{"formula": "InFe5", "sg": "P-3m1", "xc": "DFT (PBEsol)", "density of states within about 0.2 eV of the Fermi level [states/eV per atom]": 0.690, "spin polarisation near the Fermi level [%]": -19.74, "largest spin moment on one atom [μB]": 2.405, "magnetocrystalline anisotropy (positive for an easy axis) [meV/atom]": 0.086, "magnetocrystalline anisotropy per volume (positive for an easy axis) [MJ/m³]": 1.103, "orbital moment of the most magnetic element [μB]": 0.060}
{"formula": "Ti2IrPtNi2Al2", "sg": "P-4m2", "xc": "DFT (PBEsol)", "density of states within about 0.2 eV of the Fermi level [states/eV per atom]": 0.827}
{"formula": "PtMoSe3Te", "sg": "Cm", "xc": "HSE06+D3(BJ)", "density of states within about 0.2 eV of the Fermi level [states/eV per atom]": 0.401}
{"formula": "RuSb", "sg": "Pnma", "case": "+1.6% biaxial strain in the (010) plane", "xc": "DFT (PBEsol)", "density of states within about 0.2 eV of the Fermi level [states/eV per atom]": 0.927, "energy relative to the unstrained cell [meV/atom]": 2.709, "mean in-plane stress, positive in tension [GPa]": 1.430}
{"formula": "GaNiPtCu", "sg": "P4/nmm", "xc": "hybrid DFT (HSE06)", "density of states within about 0.2 eV of the Fermi level [states/eV per atom]": 0.258}
{"formula": "SnAgU", "sg": "P63/mmc", "xc": "WC", "density of states within about 0.2 eV of the Fermi level [states/eV per atom]": 1.376, "spin polarisation near the Fermi level [%]": 44.58, "largest spin moment on one atom [μB]": 2.250}
{"formula": "CaLi2AsP", "sg": "I4mm", "xc": "DFT (r2SCAN)", "density of states within about 0.2 eV of the Fermi level [states/eV per atom]": 0.074}
{"formula": "Ca2In", "sg": "Cmcm", "case": "at 4.5 GPa", "xc": "r2SCAN+D3(BJ)", "remark": "doubtful: the cell's symmetry or starting geometry may have kept it from a lower structure", "density of states within about 0.2 eV of the Fermi level [states/eV per atom]": 0.605}
{"formula": "AgSe", "sg": "I4/m", "case": "+1.2% uniaxial strain along [001]", "xc": "hybrid DFT (HSE06)", "density of states within about 0.2 eV of the Fermi level [states/eV per atom]": 0.279}
{"formula": "TaV4W5", "sg": "P4/mmm", "xc": "optPBE-vdW", "density of states within about 0.2 eV of the Fermi level [states/eV per atom]": 0.821}
{"formula": "β-Mo2N", "xc": "rMGGAC", "density of states within about 0.2 eV of the Fermi level [states/eV per atom]": 0.663}
{"formula": "Au2LaGeSb", "sg": "P4/nmm", "case": "on the lattice of LaPd2GeSb", "xc": "SCAN", "density of states within about 0.2 eV of the Fermi level [states/eV per atom]": 0.281}
{"formula": "InAl5Rb4", "sg": "Imm2", "xc": "PBEsol+D3", "density of states within about 0.2 eV of the Fermi level [states/eV per atom]": 0.094}
{"formula": "HgGe2SnSe4", "sg": "Cmmm", "xc": "DFT (LDA)", "density of states within about 0.2 eV of the Fermi level [states/eV per atom]": 0.225}
{"formula": "AlNiRu", "sg": "Cmcm", "xc": "DFT (PBEsol)", "density of states within about 0.2 eV of the Fermi level [states/eV per atom]": 0.907}
{"formula": "BaPbRuGe2", "sg": "I4mm", "xc": "hybrid DFT (HSE06)", "density of states within about 0.2 eV of the Fermi level [states/eV per atom]": 0.540}
{"formula": "CuMoTi6", "sg": "Pmmm", "xc": "DFT (LDA)", "density of states within about 0.2 eV of the Fermi level [states/eV per atom]": 1.310}
{"formula": "AuSn", "sg": "R-3m", "xc": "hybrid DFT (HSE06)", "remark": "doubtful: it relaxed to a cell whose proportions differ from the given one's by over 8%", "density of states within about 0.2 eV of the Fermi level [states/eV per atom]": 0.352, "mean Fermi velocity [10⁵ m/s]": 14.75, "energy relative to the P63/mmc structure [meV/atom]": 70.25}
{"formula": "Sn5Si3", "sg": "P-4m2", "case": "+2.25% shear strain between [110] and [001]", "xc": "BEEF-vdW", "density of states within about 0.2 eV of the Fermi level [states/eV per atom]": 0.110}
{"formula": "CS2", "sg": "P63/mmc", "xc": "r2SCAN+D3(BJ)", "density of states within about 0.2 eV of the Fermi level [states/eV per atom]": 0.540, "energy relative to the Pa-3 structure [meV/atom]": 1564}
{"formula": "In7Te", "sg": "Fm-3m", "case": "+0.75% uniaxial strain along [110]", "xc": "r2SCAN+SOC", "remark": "doubtful: the k-mesh, or the interpolation on it, may be too coarse", "density of states within about 0.2 eV of the Fermi level [states/eV per atom]": 0.357}
{"formula": "SnNbAs", "sg": "P4/nmm", "case": "on the lattice of NbGeAs", "xc": "DFT (PBEsol)", "density of states within about 0.2 eV of the Fermi level [states/eV per atom]": 0.290}
{"formula": "Al8Ir", "sg": "I4/mmm", "case": "-2.25% biaxial strain in the (110) plane, other dimensions held", "xc": "DFT (PBEsol)", "density of states within about 0.2 eV of the Fermi level [states/eV per atom]": 0.428, "energy relative to the unstrained cell [meV/atom]": 13.28, "mean in-plane stress, positive in tension [GPa]": -6.679}
{"formula": "Zn2RhV5", "sg": "P-4m2", "xc": "DFT (r2SCAN)", "density of states within about 0.2 eV of the Fermi level [states/eV per atom]": 1.188}